## AlPSSe3 (P1, #1)
r²SCAN results
computed largest energy gap near the Fermi level: 1.861 eV
computed energy separation between the highest filled and lowest empty states: 1.861 eV

## Cu11NiSn4 (Pmm2, #25)
HISS results
DOS within ~0.4 eV of E_F: 0.213 states/eV per atom

## AgK2Se4V (Fddd, #70), (100)-oriented surface, 4.4 Å thick film
HSE06 results
net magnetization: 0.25 Bohr magnetons per atom

## GeLaRh (I41md, #109), (110)-oriented surface, 6.1 Å thick film
rev-vdW-DF2 results
work function φ: 2.61 eV

## Mg4Pd5Au (P4/mmm), (110) surface, 9.1 Å film
HSE06 results
work function φ: 4.13 eV

## Br3FrRb2 (P-3m1, #164), (10-10)-oriented surface, 17.1 Å thick film
r2SCAN+SOC results
remark: doubtful: it includes the strain energy of another functional's geometry
γ_surf: 0.30 J/m²

## C4Mo2SiZr (P3m1, #156), (11-20)-oriented surface, 3.4 Å thick film
PBEsol results
γ_surf: 2.04 J/m²

## As4Cd2Ge (Pnma, #62), Cd-site Mn (Mn_{Cd}), 1 out of 8
r²SCAN results
a: 7.259 Å
b-axis length: 7.472 Å
c-axis length: 12.65 Å
mean distance between the dopant and its 4 nearest neighbours: 2.613 Å
per-atom volume change ΔV/V_0: -1.145 %

## Cu4Ge2Mn3, (10-10) thin film, ≈12-Å-thick layer with the outermost Cu substituted by Au, indices in the ordered crystal's lattice basis
PBEsol results
work function φ: 4.65 eV

## Pt5W (Cmmm, #65)
PET-OMat-S (machine-learned potential) results
bulk modulus B: 250 GPa

## AlTaV (Imma, #74), neutral Ta antisite on the vanadium site (Ta_{V}), 36-site supercell, all Δμ = 0 relative to the elemental phases
r²SCAN results
defect formation enthalpy ΔH_f: 0.49 eV

## Mg2O8P2Sr (P-3, #147), (10-11)-oriented surface, 11.8 Å thick film
PBEsol results
γ_surf: 0.48 J/m²

## GeNiSr2 (R3m, #160), Ge-site Zn (Zn_{Ge}), 1 out of 7
r²SCAN results
DOS within ~0.4 eV of E_F: 0.796 states/eV per atom

## ClCuI (P-1, #2), (100)-oriented surface, 8.1 Å thick film
PBEsol results
electron affinity (EA): 6.03 eV

## AgAl4 (I4/mmm, #139), (101)-oriented surface, 5.7 Å thick film
r²SCAN results
remark: doubtful
DOS within ~0.2 eV of E_F: 0.255 states/eV per atom

## Ru2Ti3 (P4/mmm, #123), (110)-oriented surface, 8.6 Å thick film
HSE06 results
work function φ: 4.40 eV

## γ′-Co3Ta, (311)-oriented surface, 4.3 Å thick film
PBEsol results
avg. NN distance r_NN: 2.333 Å
geometric slab thickness excluding atomic radii: 3.145 Å
shortest interatomic distance d_min: 2.256 Å

## CuFe2Sc5 (Fmmm, #69), neutral Sc monovacancy (V_{Sc}) (5-fold site), 32 atoms per supercell
PBEsol results
DOS within ~0.4 eV of E_F: 1.109 states/eV per atom
near-E_F spin polarization: -13.96 %
total spin magnetic moment of the cell: 3.319 Bohr magnetons
largest single-site spin moment (m_max): 1.153 Bohr magnetons

## Cs2H2Pd (Pnnm, #58), (001)-oriented surface, 10.8 Å thick film
r2SCAN+SOC results
electron affinity (EA): 0.89 eV

## SeTe3Zn4 (Cm, #8)
PET-OMat-S (machine-learned potential) results
bulk modulus B: 45 GPa

## Ir2Si (Pnma, #62), (001)-oriented surface, 11.5 Å thick film
SevenNet-l3i5 (machine-learned potential) results
γ_surf: 2.02 J/m²

## Ta4W5 (I4/mmm, #139)
EAM (force field) results
bulk modulus B: 251 GPa

## Cu4La3Ru2 (C2/m, #12), (010)-oriented surface, 8.4 Å thick film
HSE06 results
work function φ: 3.20 eV

## SrSn2Te3 (Immm), (010) surface, 9.6 Å film
PBEsol results
electron affinity (EA): 3.50 eV

## AsIn2P (Pmn21, #31), (110)-oriented surface, 8.2 Å thick film
revTPSS results
E_vac − E_VBM: 4.88 eV

## VCr2Mn (F-43m)
r2SCAN+rVV10 results
remark: doubtful
net magnetization: 0.01 Bohr magnetons per atom

## AsBr6KLi2 (R-3, #148), (10-10)-oriented surface, 7.7 Å thick film
r²SCAN results
electron affinity (EA): 5.04 eV

## NpB2 (neptunium diboride) (P6/mmm, #191)
PBEsol results
DOS within ~0.4 eV of E_F: 1.036 states/eV per atom
largest single-site spin moment (m_max): 1.508 Bohr magnetons

## CaNiO3 (I4/mcm, #140), (100)-oriented surface, 7.6 Å thick film
HSEsol results
net magnetization: 0.27 Bohr magnetons per atom

## Al5CoCu2Ni2 (P4mm, #99), (110)-oriented surface, 4.1 Å thick film
HSE06 results
DOS within ~0.2 eV of E_F: 0.264 states/eV per atom
near-E_F spin polarization: 11.02 %
largest single-site spin moment (m_max): 1.768 Bohr magnetons

## orthorhombic copper germanate (Pmma, #51), 2D sheet, 2-layer-thick film
rMS-RPBEl results
remark: not the ground state
largest single-site spin moment (m_max): 0.673 Bohr magnetons

## Ge4S2SnTe3 (R3m, #160), (11-20)-oriented surface, 4.1 Å thick film
r²SCAN results
avg. NN distance r_NN: 2.576 Å
geometric slab thickness excluding atomic radii: 2.066 Å
shortest interatomic distance d_min: 2.388 Å